DFT results

With r2SCAN+rVV10, we obtain for GaAlCl4 (space group I41/a, #88) a ρ of 2.55 g/cc, a formation energy with respect to competing phases of 45 meV atom⁻¹ and an atomization energy per atom of 3.51 eV atom⁻¹.